Task: estimate the harmonic transition-state theory on r²SCAN+rVV10//rev-vdW-DF2 result for the reaction CH3OH* → CH3* + OH* on Ir(111) precovered with 1.9 (EtCp) per nm² (1.61 nm² cell) (remark: the same calculation in rev-vdW-DF2 missed its lab check on clean surfaces' barriers).
Answer: decadic logarithm of the forward rate coefficient in s⁻¹ at 200 °C -8.0, decadic logarithm of the forward rate coefficient in s⁻¹ at 300 °C -4.5, decadic logarithm of the forward rate coefficient in s⁻¹ at 400 °C -2.0, log10 of the reverse rate constant in s⁻¹ at 300 °C, per site at unit coverages -6.8 and log10 of the reactive sticking probability at 300 °C, assuming no blocking by the layer -14.3

Q: What does harmonic transition-state theory on rev-vdW-DF2 give for the reaction Ru(PhEt)(chd)* + O* → Ru(cyclo[C(CHCH3)CHCHCHCHCH])(chd)* + OH* on Ru(0001) (PhEt: ethylbenzene, chd: 1,3-cyclohexadiene) (remark: this method missed its lab check on barriers)?
A: The 200 °C forward rate constant per site at unit coverages, log10(k/s⁻¹) is -0.2, the 300 °C forward rate constant per site at unit coverages, log10(k/s⁻¹) is 2.2, the 400 °C forward rate constant per site at unit coverages, log10(k/s⁻¹) is 3.9 and the log10 of the reverse rate constant in s⁻¹ at 300 °C, per site at unit coverages is -15.2.

Task: estimate the harmonic transition-state theory on r²SCAN+rVV10//rev-vdW-DF2 result for the elementary step CH2CC* + O* → CHCC* + OH* on Rh(211) (remark: the same calculation in rev-vdW-DF2 missed its lab check on barriers; the slab's lower magnetic state isn't used).
Answer: 200 °C forward rate constant per site at unit coverages, log10(k/s⁻¹) 0.5, 300 °C forward rate constant per site at unit coverages, log10(k/s⁻¹) 2.7, 400 °C forward rate constant per site at unit coverages, log10(k/s⁻¹) 4.2 and log10 of the reverse rate constant in s⁻¹ at 300 °C, per site at unit coverages 2.9

Task: estimate the harmonic transition-state theory on rev-vdW-DF2 result for H abstraction from AlH(N(CH3)3)* by the Mo(110) surface giving Al(N(CH3)3)* + H* (remark: this method missed its lab check on barriers).
Answer: decadic logarithm of the forward rate coefficient in s⁻¹ at 200 °C 12.9, decadic logarithm of the forward rate coefficient in s⁻¹ at 300 °C 12.9, decadic logarithm of the forward rate coefficient in s⁻¹ at 400 °C 12.9 and log10 of the reverse rate constant in s⁻¹ at 300 °C, per site at unit coverages 11.2

Q: What does harmonic transition-state theory on rev-vdW-DF2 give for the reaction CHCHCHCHCH* → CHCHCCHCH* + H* on Ni(111) (remark: this method missed its lab check on barriers)?
A: The decadic logarithm of the forward rate coefficient in s⁻¹ at 200 °C is 10.6, the decadic logarithm of the forward rate coefficient in s⁻¹ at 300 °C is 11.0, the decadic logarithm of the forward rate coefficient in s⁻¹ at 400 °C is 11.4 and the log10 of the reverse rate constant in s⁻¹ at 300 °C, per site at unit coverages is 8.4.

Task: estimate the harmonic transition-state theory on rev-vdW-DF2 result for the surface reaction Al(CH3CH(CH2)CH3)2(ads) + CuI(ads) → Al(CH3CH(CH2)CH3)2I(ads) + Cu(ads) on θ-CuAl2(001) with Al termination (remark: this method missed its lab check on barriers; the barrier may be too low, as DFT didn't follow the whole path).
Answer: 200 °C forward rate constant per site at unit coverages, log10(k/s⁻¹) 2.4, 300 °C forward rate constant per site at unit coverages, log10(k/s⁻¹) 4.0 and 400 °C forward rate constant per site at unit coverages, log10(k/s⁻¹) 5.0

Q: What does harmonic transition-state theory on optB88-vdW//rev-vdW-DF2 give for (CH3)3CNH2 ligand loss from Mo((CH3)3CNH2)(NH)* to give Mo(NH)* and (CH3)3CNH2* on the Mo/N-terminated β-Mo2N(001) surface (remark: the same calculation in rev-vdW-DF2 missed its lab check on barriers; no saddle, and the path may rise further)?
A: The decadic logarithm of the forward rate coefficient in s⁻¹ at 200 °C is 8.1, the decadic logarithm of the forward rate coefficient in s⁻¹ at 300 °C is 8.8 and the decadic logarithm of the forward rate coefficient in s⁻¹ at 400 °C is 9.3.

Task: estimate the harmonic transition-state theory on r²SCAN+rVV10//rev-vdW-DF2 result for the reaction Ti(N(CH3)2)CpN* + H* → TiCpN* + HN(CH3)2* on N/Ti-terminated TiN(100) (remark: the same calculation in rev-vdW-DF2 missed its lab check on barriers; the saddle is only one stage's, and another may be higher; DFT didn't follow the whole path).
Answer: 200 °C forward rate constant per site at unit coverages, log10(k/s⁻¹) -3.3, 300 °C forward rate constant per site at unit coverages, log10(k/s⁻¹) -0.1 and 400 °C forward rate constant per site at unit coverages, log10(k/s⁻¹) 2.2

Q: What does harmonic transition-state theory on r²SCAN+rVV10//rev-vdW-DF2 give for SiHI* → SiI* + H* on the Si-terminated NiSi2(111) surface (remark: the same calculation in rev-vdW-DF2 missed its lab check on barriers)?
A: The decadic logarithm of the forward rate coefficient in s⁻¹ at 200 °C is 10.2, the decadic logarithm of the forward rate coefficient in s⁻¹ at 300 °C is 10.7, the decadic logarithm of the forward rate coefficient in s⁻¹ at 400 °C is 11.0 and the log10 of the reverse rate constant in s⁻¹ at 300 °C, per site at unit coverages is 8.5.

Q: What does harmonic transition-state theory on r²SCAN+rVV10//rev-vdW-DF2 give for the reaction AlH(iPr-amd)* → AlH* + iPr-amd* on Al/Co-terminated CoAl(110) (iPr-amd: N,N'-diisopropylacetamidinate) (remark: the same calculation in rev-vdW-DF2 missed its lab check on barriers; a much lower path may exist; DFT didn't follow the whole path; the slab's lower magnetic state isn't used)?
A: The decadic logarithm of the forward rate coefficient in s⁻¹ at 200 °C is -16.2, the decadic logarithm of the forward rate coefficient in s⁻¹ at 300 °C is -11.6, the decadic logarithm of the forward rate coefficient in s⁻¹ at 400 °C is -8.4 and the log10 of the reverse rate constant in s⁻¹ at 300 °C, per site at unit coverages is 0.7.

Task: estimate the harmonic transition-state theory on r²SCAN+rVV10//rev-vdW-DF2 result for Ta(CH3)3Cl* → Ta(CH3)3* + Cl* on the Al-terminated Al3Ta(110) surface (remark: the same calculation in rev-vdW-DF2 missed its lab check on barriers).
Answer: decadic logarithm of the forward rate coefficient in s⁻¹ at 200 °C 7.4, decadic logarithm of the forward rate coefficient in s⁻¹ at 300 °C 8.4, decadic logarithm of the forward rate coefficient in s⁻¹ at 400 °C 9.1 and log10 of the reverse rate constant in s⁻¹ at 300 °C, per site at unit coverages 10.7

Task: estimate the harmonic transition-state theory on RPBE//rev-vdW-DF2 result for *SiI3CH3 → *CH3 + *SiI3 on the Si-terminated (110) facet of Mo3Si.
Answer: decadic logarithm of the forward rate coefficient in s⁻¹ at 200 °C -5.8, decadic logarithm of the forward rate coefficient in s⁻¹ at 300 °C -2.5, decadic logarithm of the forward rate coefficient in s⁻¹ at 400 °C -0.2, log10 of the reverse rate constant in s⁻¹ at 300 °C, per site at unit coverages -6.3 and log10 of the reactive uptake coefficient per gas-surface collision at T = 300 °C -16.0